Simulation summary

Task: estimate the r2SCAN result for Ga2AlAsN2 (C222_1, no. 20) (remark: without LO-TO splitting).
Answer: highest zone-center phonon frequency 631 cm-1

Task: estimate the PET-MAD-S 1.6 (machine-learned potential) result for AgBiF4 (Pmn2_1, no. 31) (remark: without LO-TO splitting).
Answer: highest zone-center phonon frequency 395 cm-1

Task: estimate the optPBE-vdW result for NaAlTe2 (I-42d, no. 122) (remark: without LO-TO splitting).
Answer: highest zone-center phonon frequency 316 cm-1

Task: estimate the SevenNet-0 (machine-learned potential) result for IrCu15 (P-6m2, no. 187) (remark: without LO-TO splitting).
Answer: highest zone-center phonon frequency 251 cm-1

Task: estimate the PET-OMat-S (machine-learned potential) result for PtAuBi2 (P-3m1) (remark: without LO-TO splitting).
Answer: highest zone-center phonon frequency 150 cm-1

Q: What does SevenNet-0 (machine-learned potential) give for La5As4Bi (I4/mmm, no. 139) (remark: without LO-TO splitting)?
A: The highest zone-center phonon frequency is 153 cm-1.

Task: estimate the r2SCAN result for cubic CsPbCl3 (remark: without LO-TO splitting).
Answer: highest zone-center phonon frequency 128 cm-1

Q: What does PET-MAD-S 1.6 (machine-learned potential) give for CsRbBr2I4 (R-3m, no. 166) (remark: without LO-TO splitting)?
A: The highest zone-center phonon frequency is 150 cm-1.

Task: estimate the SevenNet-l3i5 (machine-learned potential) result for Fe4CoZn5 (P4/mmm, no. 123) (remark: without LO-TO splitting).
Answer: highest zone-center phonon frequency 274 cm-1

Q: What does SevenNet-0 (machine-learned potential) give for SrRhAs (P2_13, no. 198) (remark: without LO-TO splitting)?
A: The highest zone-center phonon frequency is 243 cm-1.

Task: estimate the HSE06 result for Cu5Hg2Al (I4/mmm, no. 139) (remark: without LO-TO splitting).
Answer: highest zone-center phonon frequency 278 cm-1

Q: What does Stillinger-Weber (force field) give for Hg4Se2STe (I-42m, no. 121) (remark: without LO-TO splitting)?
A: The highest zone-center phonon frequency is 329 cm-1.

Task: estimate the MACE-MPA-0 (machine-learned potential) result for Pd2Zn3 (P-3m1, no. 164) (remark: without LO-TO splitting).
Answer: highest zone-center phonon frequency 190 cm-1

Q: What does MACE-MPA-0 (machine-learned potential) give for Fe3GaAl2 (P4/mmm) (remark: without LO-TO splitting)?
A: The highest zone-center phonon frequency is 299 cm-1.

Q: What does HSE06 give for HgMoIr2 (P4/mmm, no. 123) (remark: without LO-TO splitting)?
A: The highest zone-center phonon frequency is 261 cm-1.

Q: What does PET-OMat-S (machine-learned potential) give for Ti2CSb (P6_3/mmc, no. 194) (remark: without LO-TO splitting)?
A: The highest zone-center phonon frequency is 576 cm-1.

Task: estimate the PBEsol result for CsNaOsO4 (I-4, no. 82) (remark: without LO-TO splitting).
Answer: highest zone-center phonon frequency 884 cm-1

Q: What does PET-OMAD-S (machine-learned potential) give for Pb2HfS4 (Pbam, no. 55) (remark: without LO-TO splitting)?
A: The highest zone-center phonon frequency is 313 cm-1.

Q: What does MACE-MPA-0 (machine-learned potential) give for Co4Mo3 (I4/mmm, no. 139) (remark: without LO-TO splitting)?
A: The highest zone-center phonon frequency is 192 cm-1.

Task: estimate the WC result for LaSH (P-6m2, no. 187) (remark: without LO-TO splitting).
Answer: highest zone-center phonon frequency 1132 cm-1

Task: estimate the PBEsol result for TiMnIrPt (Pmmm, no. 47) (remark: without LO-TO splitting).
Answer: highest zone-center phonon frequency 263 cm-1

Q: What does PBEsol give for CoAu4Ni2Cu (P4mm, no. 99) (remark: without LO-TO splitting)?
A: The highest zone-center phonon frequency is 230 cm-1.

Q: What does MACE-MPA-0 (machine-learned potential) give for MgCdZn2O4 (P3m1) (remark: without LO-TO splitting)?
A: The highest zone-center phonon frequency is 560 cm-1.

Task: estimate the PBEsol result for SrCdCr2O8 (I-4m2, no. 119) (remark: without LO-TO splitting).
Answer: highest zone-center phonon frequency 935 cm-1

Q: What does PBEsol give for MgPbSnTe3 (P3m1) (remark: without LO-TO splitting)?
A: The highest zone-center phonon frequency is 196 cm-1.

Task: estimate the PBEsol result for SnNi3S4 (P-43m, no. 215) (remark: without LO-TO splitting).
Answer: highest zone-center phonon frequency 332 cm-1

Task: estimate the r2SCAN result for Mg4Au3Sb (I4/mmm, no. 139) (remark: without LO-TO splitting).
Answer: highest zone-center phonon frequency 290 cm-1

Task: estimate the PET-MAD-S 1.6 (machine-learned potential) result for YCuGeS3 (P2_1/m, no. 11) (remark: without LO-TO splitting).
Answer: highest zone-center phonon frequency 310 cm-1

Task: estimate the PET-MAD-S 1.6+D3(BJ) (machine-learned potential) result for LuAgMo2O8 (P-3m1, no. 164) (remark: without LO-TO splitting).
Answer: highest zone-center phonon frequency 940 cm-1

Q: What does PET-OMat-S (machine-learned potential) give for Hf5Co4Ge (P4/mmm, no. 123) (remark: without LO-TO splitting)?
A: The highest zone-center phonon frequency is 183 cm-1.

Q: What does PET-MAD-S 1.6 (machine-learned potential) give for MgCuSe2 (P-6m2) (remark: without LO-TO splitting)?
A: The highest zone-center phonon frequency is 307 cm-1.

Q: What does vdW-DF give for IrTeBr (P3m1, no. 156) (remark: without LO-TO splitting)?
A: The highest zone-center phonon frequency is 205 cm-1.